otherwise clean Si0.5Ge0.5(001)-2×1, strained to the lattice of Si (−2.0%), reaction SiHCl2* → SiHCl* + Cl* (decomposition of an adsorbed fragment; the group's Cl moves to a surface Si atom that is three or more bonds from its site, and its Si atom bonds to a surface Si atom that is two bonds from its site) at the two atoms of one dimer (Si-SiHCl2 and Si-H), 2.36 nm² cell by transition-state theory on r2SCAN+rVV10 (remark: this method missed its lab check on barriers; a state with two lone dangling bonds may have a lower, spin-polarized form; one random arrangement of the alloy) => log10 of the rate constant in s⁻¹ at 400 °C 7.6, log10 of the rate constant in s⁻¹ at 600 °C 8.7, log10 of the rate constant in s⁻¹ at 800 °C 9.4, log10 of the rate constant in s⁻¹ at 1000 °C 9.9
Pca2₁ ZrO2 with 6.25% Sn on the cation sites, (001) film, -2% biaxial strain, Zr30Sn2O64 SQS cell, homogeneous polarization switching via the tetragonal phase by r2SCAN+rVV10 (remark: this method missed its lab check; real films switch at far lower fields) => intrinsic switching field from the maximum slope of the energy path, forward 11.2 MV/cm, intrinsic switching field from the maximum slope of the energy path, backward 12.0 MV/cm
near-interface Ga dangling bond backed by three As, Al2O3 on In0.5Ga0.5As(110), 0.8 Å into the In0.5Ga0.5As from interface 2, the lower (110) face of In0.5Ga0.5As against Al2O3, total charge 0, reaction: Ga-H → bare Ga + H in a nearby bond by r2SCAN (remark: one path at one site in one model; the bonds that change differ from those named; the products have a lower arrangement; only H's modes are counted; not checked against measurements) => forward-barrier shift from zero-point motion with hydrogen -0.052 eV, ΔE_ZPE‡ (forward, D) -0.037 eV, ZPVE correction to the reverse reaction barrier with H -0.060 eV, zero-point energy correction to the reverse barrier for deuterium -0.043 eV, ZPE(final state) − ZPE(initial state), H isotope 0.008 eV, ΔE_ZPE (reaction, D) 0.006 eV
hydroxylated anatase TiO2(001), with 4.7 terminal OH per nm², C atom (in C6H16N2Ti; bonded to 3 H and N; 2.2 Å above the adsorbate-free surface's top heavy atom) of the adsorbed product of the step O-H* + O-Ti(NEtMe)3* → (O)2Ti(NEtMe)2* + HNEtMe (earlier: Ti(NEtMe)4 binds at O-H and loses NEtMe as HNEtMe), coverage 0.78 per nm² by PBEsol ΔSCF on r2SCAN+rVV10 geometries (remark: not checked against measurements; the real surface's full reconstruction is left out; the product may have lower forms) => core-level C 1s binding-energy shift (relative to C bonded to 3 H and N in gaseous Ti(NEtMe)4, a mean over 4 such atoms) -0.20 eV
splitting of Al(CH3)Cl* into co-products AlCl* and CH3* on the (0001) face of cobalt by harmonic transition-state theory on rev-vdW-DF2 (remark: this method missed its lab check on barriers) => log10 of the rate constant of the forward reaction in s⁻¹ at 200 °C 8.2, log10 of the rate constant of the forward reaction in s⁻¹ at 300 °C 8.9, log10 of the rate constant of the forward reaction in s⁻¹ at 400 °C 9.3, log10 of the reverse reaction rate per site in s⁻¹ at unit coverages and 300 °C 7.8
β-gallium oxide, Fe_Ga-Mg_Ga complex, charge +1, spin 3/2, on the Ga site with 6 O at a mean 2.00 Å and the Ga site with 6 O at a mean 2.00 Å, about C1 symmetry, nucleus: O with 1 Fe at 1.91 Å and 3 Ga at 1.92 to 2.20 Å, 1.91 Å from the atom with the most spin by PBEsol on HSE06 geometries (remark: the ground state is unsure) => a_iso(¹⁷O) -1.63 MHz, axial component of the ¹⁷O hyperfine tensor, (A∥ − A_iso)/2 2.60 MHz, eQV_zz/h at the ¹⁷O nucleus -4.39 MHz, Voronoi atomic spin population ρ -0.011 electrons
S substituting for Co at the coincidence interface of Si-terminated CoSi2(111) with Si-terminated 3C-SiC(111), substituting for Co 1.9 Å from the interface plane, one solute atom per 1.10 nm², matched at 9:13 surface cells, rotated by 13.9°, SiC strained by 1.5% and 1.5% by r2SCAN (remark: not checked against measurements; an idealized interface, with no sites tried inside the SiC) => energy change on moving the solute from a substitutional site in bulk CoSi2 to the segregation site -0.42 eV
SiO2(101) (α-cristobalite, 4.9 single silanols/nm²), reaction O-H* + BH3 → O-BH2* + H2 (first ligand exchange), computational cell spanning 1.63 nm^2 by transition-state theory on RPBE//r2SCAN+rVV10 (remark: r2SCAN+rVV10 missed its lab check on barriers) => log10 of the rate constant (s⁻¹) for reaction from the adsorbed state at 300 °C 3.8, log10 of the rate constant (s⁻¹) for reaction from the adsorbed state at 400 °C 5.0
added Ir atom in a-Na2Si2O5, ensemble mean over amorphous models, lowest-energy site in each by HSE06 on r2SCAN geometries (remark: not checked against measurements; a learned potential made the glass) => (+2/+3) triple donor level above the valence band 1.26 eV, (+1/+2) double donor level above the valence band 3.02 eV, (0/+1) donor level above the valence band 3.51 eV, (-1/0) acceptor level above the valence band 3.82 eV
low-density amorphous InGaZnO4 (5.24 g/cm³), O atom (bonded to 1 In and 2 Zn; to 1 In, 1 Ga and 2 Zn without the defect; 3.05 Å from the defect) at interstitial H (charge -1; as a hydroxyl; nearest metals Zn at 2.5 Å, Zn at 2.6 Å, In at 2.8 Å, Ga at 2.9 Å and Zn at 3.1 Å) by LAK on r2SCAN geometries (remark: such values missed their lab check; a learned potential made the glass; the structure isn't a minimum in HSE06; metals trap two of the electrons, and in HSE06 such forms are almost never as stable as charge +1) => C_Q (e²qQ/h) of ¹⁷O 4.17 MHz
a-InZnO (In:Zn = 2:1), O atom (neighbours Zn at 1.96 Å (which has 4 O), Zn at 2.01 Å (4 O), Zn at 2.09 Å (3 O), In at 2.11 Å (5 O); 2.73 Å from the defect) at an O vacancy holding one H (charge -1; as H on metal; the missing O was bonded to 2 In and 2 Zn; nearest metals Zn at 1.8 Å, In at 1.8 Å, Zn at 2.3 Å, In at 2.3 Å and Zn at 3.3 Å) by LAK on r2SCAN geometries (remark: such values missed their lab check; a learned potential made the glass; the structure isn't a minimum in HSE06; it may ionize in a larger cell; metals trap two of the electrons, and in HSE06 such forms are almost never as stable as charge +1) => C_Q (e²qQ/h) of ¹⁷O 1.24 MHz, EFG asymmetry parameter η 0.33
TaAl3 (tantalum trialuminide) in I4/mmm, D0₂₂, [001] uniaxial compression, all other stress components zero by r2SCAN => strain energy at 0.8% compressive strain 0.9 meV/atom, strain energy at 2% compressive strain 5.7 meV/atom, strain energy at 4% compressive strain 23.2 meV/atom, strain energy at 6% compressive strain 53.3 meV/atom, strain energy at 8% compressive strain 96.2 meV/atom, strain energy at 10% compressive strain 151.7 meV/atom
hydroxylated MgO(111) surface (13.1 bridging OH/nm²), band of the O-H stretch of weakly hydrogen-bonded OH bonded to three Mg (2 modes per cell) at the reacting site after the step O-H* + Hf(NMe2)4 → O-Hf(NMe2)3* + HNMe2, slab model with a cell area of 0.9 nm² by r2SCAN+rVV10 (remark: the product may have lower forms) => ⟨d⟩ of the stretching bonds 0.955 Å, bond-parallel Cartesian force constant k∥ between the two bonded atoms 51.9 eV/Å², d(H···C) 2.37 Å
reaction Ir(C2H4)2(acac)* → Ir(C2H4)(acac)* + C2H4* on Ir(211) precovered with 7.7 O per nm², 1.82 nm² cell, acac: acetylacetonate by optB88-vdW//rev-vdW-DF2 (remark: the same calculation in rev-vdW-DF2 missed its lab check on clean surfaces' barriers; DFT didn't follow the whole path) => intrinsic activation energy of the surface step, from the adsorbed reactant 0.91 eV, apparent activation energy relative to the gas-phase reactant -1.51 eV
Al4Sb3As in P-43m, Pd on Al's site, an ordered alloy, with the pure elements as reservoirs by rev-vdW-DF2 with HSE06 band edges (remark: not checked against measurements) => defect formation energy E^f for a mid-gap Fermi level 1.54 eV, lowest-formation-energy charge state at midgap 0.00 e
dangling bond on Si bonded to two C and one O, near the interface between SiO2 and the underlying 3C-SiC(001), 0.8 Å into the 3C-SiC from interface 1, Fermi level at the VBM of 3C-SiC, against H2 molecules by HSE06 (remark: one site in one model; not checked against measurements) => E_f from the H-passivated site, q = +1 -0.57 eV, E_f from the H-passivated site, q = 0 1.17 eV, E_f from the H-passivated site, q = -1 3.84 eV
SiC (silicon carbide) in P63mc, Ni dopant on the Si sublattice at the C core of the 90° Shockley partial on the basal plane, 4H polytype, Burgers vector 1/3⟨1-100⟩, line along ⟨11-20⟩, glide plane (0001), core structure: glide set, with the single-period reconstruction, one defect per 12.3 Å of line by HSE06 on r2SCAN geometries (remark: not checked against measurements) => Fermi level above the bulk VBM at which the defect in the bulk changes between charge states 0 and -1 0.82 eV, Fermi level above the bulk VBM at which the defect in the bulk changes between charge states -1 and -2 2.28 eV
amorphous In-Ga-Zn oxide (In:Ga:Zn = 5:1:6), In atom (neighbours O at 2.11, 2.11, 2.12, 2.18 and 2.18 Å; nearest metal Zn at 3.02 Å; 2.19 Å from the defect) at an O vacancy (charge +2; the missing O was bonded to 2 In and 2 Zn; nearest metals Zn at 2.1 Å, In at 2.2 Å, In at 2.3 Å, Zn at 2.4 Å and Zn at 3.2 Å) by HSE06 on r2SCAN geometries (remark: such values missed their lab check, which had only other elements; a learned potential made the glass) => ¹¹⁵In quadrupolar coupling constant C_Q 255 MHz, EFG asymmetry parameter η 0.66
8-formula-unit perovskite BaTiO3 cell containing 1 In and 1 Nb in place of Ti atoms, lowest-energy configuration found, relaxed to zero stress, space group Cm by r2SCAN+rVV10 (remark: not checked against measurements) => oxygen character of the valence-band-edge states 0.99, fractional contribution of titanium to the conduction band edge 0.68, fractional contribution of niobium to the conduction band edge 0.21, fractional contribution of oxygen to the conduction band edge 0.10
ordered In0.25Al0.75P in P-43m, Rh_In, ordered alloy by DD-RSH-CAM (remark: a charge may not be stable) => highest stable defect charge state 2 e, minimum stable charge q_min -2 e
indium antimonide-I, C_i by HSE06 => C–Sb nearest-neighbour bond length for charge 0 2.17 Å
bare Cu2O(111), surface Cu atom (bonded to 2 O, and to Cl of the adsorbate; level with the adsorbate-free surface's top heavy atom) beside reacted Si2Cl6 (split into Cl4Si2 (on Cu and O) and 2 × Cl (on Cu)), coverage 0.81 per nm² by r2SCAN ΔSCF on r2SCAN+rVV10 geometries (remark: its lab check passed, but had no case like this; another termination may be more stable; the surface is metastable, as it has a lower form; other products may be lower; less sure, as electrons probably drifted into a level that the hole pulls down; less sure for a transition metal in a compound) => Cu 2p3/2 core-level shift with respect to the substrate line -0.30 eV, final-state contribution to the Cu 2p3/2 core-level shift relative to the substrate peak -0.29 eV
wurtzite zinc oxide in P63mc, Cu_Zn-Mg_Zn complex, charge +1, spin 1, about C1 symmetry, nucleus: Zn with 4 O at 1.95 to 2.04 Å, 3.31 Å from the atom with the most spin by r2SCAN on HSE06 geometries (remark: the isotropic part lacks core polarization) => isotropic hyperfine coupling constant of ⁶⁷Zn -4.17 MHz, b(⁶⁷Zn) (hyperfine convention A∥ = a + 2b) -0.50 MHz
6-cation-layer free-standing (10-10) slab of hexagonal wurtzite GaN (P63mc), 2x1 cell, bare film, Al-doped at 1 Ga sites, cell area 33 Å², dopants at the surface cation sites by LDA on r2SCAN+rVV10 geometries (remark: not checked against measurements) => solution energy (taking up wurtzite AlN and giving off wurtzite GaN) -0.034 eV per Al, E_vac offset change vs. undoped film (dopant-side face − far face) -0.09 eV
ordered Mg0.125Zn0.875Se in F-43m, Gd_Mg, ordered alloy by HSE06 (remark: this method missed its lab check) => highest stable defect charge state 1 e, minimum stable charge q_min 0.00 e
elementary step Rh(CH2CHCH2)(CO)2* → Rh(CH2CHCH2)(CO)* + CO* on Rh(111) at an O precoverage of 7.9 nm⁻², periodic surface cell of 1.01 square nanometres by r2SCAN+rVV10//rev-vdW-DF2 (remark: the same calculation in rev-vdW-DF2 missed its lab check on clean surfaces' barriers; the layer rearranges into a higher form than its reference, and a lower one may exist; the saddle has no imaginary mode on a rigid slab; the search may have missed a lower arrangement of the layer; the slab's lower magnetic state isn't used) => intrinsic activation energy of the surface step, from the adsorbed reactant 0.52 eV
the first transition state in the aqueous cleavage of the Si-H bond of Si(OH)3-H by water (helped by NH3), 3 further explicit waters, etchant at 1 mol/L, associative path; at this point: Si-O forms and H transfer by ωB97M-V/SMD//B3LYP-D4 => Wiberg bond order between the central Si and the leaving H 0.80, q_IAO(central Si) 1.62 e, IAO charge on the leaving H -0.27 e, WBI of the forming Si–O bond 0.39
polar orthorhombic (Pca21) HfO2 with Al on 12.5% of the cation sites and compensating vacancies on 3.12% of the O sites, (111) film at 0% biaxial strain, one quasi-random Hf28Al4O62 cell, uniform polarization reversal with the polar and spacer layers swapping roles by LDA (remark: not checked against measurements; a more distorted form of the stress-free polar phase is lower) => E_reversed − E_initial (dopants fixed in place) -25.8 meV per formula unit, switched charge density along c divided by two (Ps) 35.7 μC cm⁻²
one Se atom on free-standing graphene with a four-atom hole (one C and its three neighbours), at its landing spot on the sheet by r2SCAN+rVV10 (remark: bonds of the sheet break open) => out-of-plane distance from the sheet's midplane 1.01 Å, QTAIM charge of Se 0.51 e, local moment of Se in the PAW sphere 0.00 μB, minimum Se(guest)–C(sheet) distance 1.84 Å, largest sheet-atom displacement 0.62 Å, total spin moment Ms 0.00 μB
amorphous In-Ga-Zn-O (In:Ga:Zn = 4:2:3), Ga atom (with a share of the trapped electrons; neighbours O at 1.90, 1.94 and 1.99 Å; nearest metal Zn at 2.68 Å; 1.66 Å from the defect) at an O vacancy holding one H (charge -1; as H on metal; the missing O was bonded to 1 In, 1 Ga and 2 Zn; nearest metals Zn at 1.6 Å, Ga at 1.7 Å, Zn at 2.0 Å, In at 2.6 Å and Zn at 3.2 Å) by r2SCAN (remark: such values missed their lab check; a learned potential made the glass; it may ionize in a larger cell; metals trap two of the electrons, and in HSE06 such forms are almost never as stable as charge +1) => C_Q (e²qQ/h) of ⁷¹Ga -15.3 MHz, EFG asymmetry parameter η 0.74
TS of the protolysis RuF5(g) + (CH3)2NNH2(g) → Ru(CH3N(CH3)NH)F4(g) + HF(g), S = 3/2 by ωB97X-D3(BJ) => abs(ν_imag) 551 cm⁻¹, sum of Hirshfeld atomic charges Σq over the fragment from reactant 1 -0.71 e, spin density summed over the first reactant's atoms 2.12
aqueous reaction H2O2 + [Si(OH)3(OB(OH)3)]⁻ → Si(OH)3(OOH) + [B(OH)4]⁻, undissociated solutes at 1 mol L⁻¹ in pure water, no explicit solvent molecules by ωB97M-V/SMD//B3LYP-D4 (remark: checked against only a few measurements; continuum solvation is poor at so high a charge) => Gibbs free energy of reaction at 25 °C 35.0 kJ/mol, change in electronic energy on reaction 46.8 kJ/mol